compound  system  method  remark  result
amorphous In-Ga-Zn oxide (In:Ga:Zn = 1:1:2)  Zn atom (bonded to 5 O; to 4 O without the defect; 1.85 Å from the defect) at an O vacancy (charge +2; the missing O was bonded to 2 In and 2 Zn; nearest metals Zn at 1.8 Å, In at 2.3 Å, In at 2.3 Å, Zn at 2.8 Å and Ga at 3.3 Å)  HSE06 on r2SCAN geometries  such values missed their lab check; a learned potential made the glass  ⁶⁷Zn quadrupolar coupling constant C_Q -18.2 MHz
amorphous indium zinc oxide with an atomic In:Zn ratio of 1:3  Zn atom (bonded to 5 O at 2.02 to 2.10 Å), quenched sample no. 7, free of defects  r2SCAN with semicore states  such values missed their lab check; a learned potential made the glass  ⁶⁷Zn quadrupolar coupling constant C_Q 18.0 MHz
amorphous gallium zinc oxide with an atomic Ga:Zn ratio of 1:1  Zn atom (bonded to 4 O; to 6 O without the defect; 3.34 Å from the defect) at interstitial H (charge -1; as a hydroxyl; nearest metals Zn at 2.3 Å, Zn at 2.4 Å, Ga at 2.6 Å, Zn at 2.9 Å and Ga at 2.9 Å)  LAK on r2SCAN geometries  such values missed their lab check; a learned potential made the glass; metals trap two of the electrons; includes a lasting rearrangement of the glass  ⁶⁷Zn quadrupolar coupling constant C_Q -14.8 MHz
amorphous indium zinc oxide with an atomic In:Zn ratio of 1:5  Zn atom (bonded to 4 O; 2.64 Å from the defect) at an O vacancy with one H 2.3 Å away (charge -1; as H on metal; the missing O was bonded to 1 In and 4 Zn; the metals nearest to the vacant site are Zn at 1.5 Å, Zn at 1.7 Å, Zn at 2.0 Å, Zn at 2.4 Å and In at 2.4 Å)  HSE06 on r2SCAN geometries  such values missed their lab check; a learned potential made the glass; it may ionize in a larger cell; metals trap two of the electrons, and in HSE06 such forms are almost never as stable as charge +1; the sign means little, as η is near 1  ⁶⁷Zn quadrupolar coupling constant C_Q 18.6 MHz
amorphous 2:1:3 indium-gallium-zinc oxide  Zn atom (bonded to 4 O; 2.83 Å from the defect) at an O vacancy holding two H (charge +2; as one H on metal and a hydroxyl; the missing O was bonded to 2 In and 2 Zn; nearest metals In at 2.1 Å, In at 2.2 Å, Zn at 2.6 Å, Zn at 3.1 Å and Zn at 3.2 Å)  HSE06 on r2SCAN geometries  such values missed their lab check; a learned potential made the glass  ⁶⁷Zn quadrupolar coupling constant C_Q 15.6 MHz
amorphous gallium zinc oxide with an atomic Ga:Zn ratio of 1:2  Zn atom (with a share of the trapped electrons; neighbours O at 1.90, 1.99 and 2.29 Å; nearest metal Zn at 2.40 Å; 1.69 Å from the defect) at an O vacancy (charge 0; the missing O was bonded to 1 Ga and 3 Zn; nearest metals Zn at 1.7 Å, Zn at 1.8 Å, Zn at 1.9 Å, Ga at 3.0 Å and Zn at 3.2 Å)  r²SCAN  such values missed their lab check; a learned potential made the glass; includes a lasting rearrangement of the glass  ⁶⁷Zn quadrupolar coupling constant C_Q 30.1 MHz; η_Q 0.52
amorphous indium zinc oxide with an atomic In:Zn ratio of 2:1  Zn atom (bonded to 4 O; 3.57 Å from the defect) at interstitial H (charge -1; as a hydroxyl; nearest metals Zn at 2.4 Å, Zn at 2.5 Å, Zn at 2.5 Å, Zn at 2.6 Å and In at 3.0 Å)  HSE06 on r2SCAN geometries  such values missed their lab check; a learned potential made the glass; it may ionize in a larger cell; metals trap two of the electrons, and in HSE06 such forms are almost never as stable as charge +1  ⁶⁷Zn quadrupolar coupling constant C_Q 22.9 MHz
amorphous 2:1:2 indium-gallium-zinc oxide  Zn atom (with a share of the trapped electrons; neighbours O at 2.05, 2.07 and 2.13 Å; nearest metal Ga at 2.46 Å; 1.16 Å from the defect) at an O vacancy (charge 0; the missing O was bonded to 1 Ga and 3 Zn; nearest metals Zn at 1.2 Å, Ga at 1.9 Å, Zn at 2.3 Å, Zn at 2.6 Å and Zn at 3.6 Å)  r²SCAN  such values missed their lab check; a learned potential made the glass  ⁶⁷Zn quadrupolar coupling constant C_Q 31.0 MHz; η_Q 0.32
amorphous In-Zn oxide (In:Zn = 1:2)  Zn atom (bonded to 4 O; 2.81 Å from the defect) at an O vacancy holding two H (charge +2; as one H on metal and a hydroxyl; the missing O was bonded to 2 In and 1 Zn; nearest metals Zn at 1.9 Å, In at 2.0 Å, In at 2.0 Å, In at 3.2 Å and Zn at 3.9 Å)  LAK on r2SCAN geometries  such values missed their lab check; a learned potential made the glass  ⁶⁷Zn quadrupolar coupling constant C_Q 24.9 MHz
amorphous gallium zinc oxide with an atomic Ga:Zn ratio of 1:5  Zn atom (bonded to 5 O; to 4 O without the defect; 3.83 Å from the defect) at an O vacancy (charge +2; the missing O was bonded to 4 Zn; nearest metals Zn at 1.6 Å, Zn at 1.9 Å, Zn at 2.2 Å, Zn at 2.5 Å and Zn at 3.1 Å)  r²SCAN  such values missed their lab check; a learned potential made the glass; includes a lasting rearrangement of the glass; the sign means little, as η is near 1  ⁶⁷Zn quadrupolar coupling constant C_Q -16.2 MHz; η_Q 0.97
amorphous Ga-Zn oxide (Ga:Zn = 2:1)  Zn atom (bonded to 4 O; 3.27 Å from the defect) at an O vacancy (charge 0; the missing O was bonded to 3 Ga; nearest metals Ga at 1.4 Å, Ga at 2.2 Å, Ga at 2.8 Å, Zn at 3.3 Å and Ga at 3.3 Å)  HSE06 on r2SCAN geometries  such values missed their lab check; a learned potential made the glass  ⁶⁷Zn quadrupolar coupling constant C_Q 25.9 MHz
amorphous 3:1:1 indium-gallium-zinc oxide  Zn atom (bonded to 5 O; 3.92 Å from the defect) at an O vacancy with one H 2.1 Å away (charge -1; as H on metal; the missing O was bonded to 1 In and 3 Zn; the metals nearest to the vacant site are Zn at 1.6 Å, Zn at 1.9 Å, In at 2.0 Å, Zn at 2.7 Å and Zn at 3.3 Å)  LAK on r2SCAN geometries  such values missed their lab check; a learned potential made the glass; it may ionize in a larger cell; metals trap two of the electrons, and in HSE06 such forms are almost never as stable as charge +1; the sign means little, as η is near 1  ⁶⁷Zn quadrupolar coupling constant C_Q -7.0 MHz
amorphous 1:3:6 indium-gallium-zinc oxide  Zn atom (with a share of the trapped electrons; neighbours O at 1.97, 2.08 and 2.12 Å; nearest metal In at 2.59 Å; 4.32 Å from the defect) at interstitial H (charge -1; as a hydroxyl; nearest metals Zn at 2.4 Å, Zn at 2.4 Å, Ga at 2.6 Å, In at 2.7 Å and Ga at 3.0 Å)  r²SCAN  such values missed their lab check; a learned potential made the glass; metals trap two of the electrons, and in HSE06 such forms are almost never as stable as charge +1; includes a lasting rearrangement of the glass  ⁶⁷Zn quadrupolar coupling constant C_Q 24.8 MHz; η_Q 0.54
amorphous 1:1:4 indium-gallium-zinc oxide  Zn atom (bonded to 4 O; 3.24 Å from the defect) at an O vacancy (charge 0; the missing O was bonded to 1 Ga and 2 Zn; nearest metals Ga at 1.5 Å, Zn at 1.7 Å, Zn at 2.2 Å, Zn at 3.1 Å and Zn at 3.2 Å)  r²SCAN  such values missed their lab check; a learned potential made the glass; the sign means little, as η is near 1  ⁶⁷Zn quadrupolar coupling constant C_Q 15.4 MHz; η_Q 0.94
amorphous 1:2:1 indium-gallium-zinc oxide  Zn atom (bonded to 4 O; 3.28 Å from the defect) at an O vacancy (charge +2; the missing O was bonded to 2 In, 1 Ga and 1 Zn; nearest metals Ga at 2.1 Å, In at 2.3 Å, Zn at 2.6 Å, In at 3.1 Å and Zn at 3.3 Å)  HSE06 on r2SCAN geometries  such values missed their lab check; a learned potential made the glass  ⁶⁷Zn quadrupolar coupling constant C_Q 15.5 MHz
amorphous indium zinc oxide with an atomic In:Zn ratio of 1:1  Zn atom (bonded to 4 O; 3.81 Å from the defect) at an O vacancy (charge +2; the missing O was bonded to 4 In; nearest metals In at 2.6 Å, In at 2.7 Å, In at 2.7 Å, In at 2.8 Å and Zn at 3.4 Å)  r²SCAN  such values missed their lab check; a learned potential made the glass; includes a lasting rearrangement of the glass  ⁶⁷Zn quadrupolar coupling constant C_Q -23.6 MHz; η_Q 0.69
amorphous 1:3:2 indium-gallium-zinc oxide  Zn atom (bonded to 4 O; 3.99 Å from the defect) at an O vacancy with one H 2.6 Å away (charge -1; as H on metal; the missing O was bonded to 1 Ga and 3 Zn; the metals nearest to the vacant site are Ga at 1.5 Å, Zn at 1.7 Å, Zn at 1.8 Å, Zn at 3.0 Å and Ga at 3.3 Å)  LAK on r2SCAN geometries  such values missed their lab check; a learned potential made the glass; metals trap two of the electrons, and in HSE06 such forms are almost never as stable as charge +1  ⁶⁷Zn quadrupolar coupling constant C_Q 24.0 MHz
amorphous form of InGaZnO4  Zn atom (bonded to 4 O; 3.88 Å from the defect) at an O vacancy holding one H (charge -1; as H on metal; the missing O was bonded to 1 Ga and 3 Zn; nearest metals Zn at 1.6 Å, Zn at 1.8 Å, Ga at 1.9 Å, Zn at 2.0 Å and In at 3.4 Å)  r²SCAN  such values missed their lab check; a learned potential made the glass; metals trap two of the electrons, and in HSE06 such forms are almost never as stable as charge +1  ⁶⁷Zn quadrupolar coupling constant C_Q 15.2 MHz; η_Q 0.70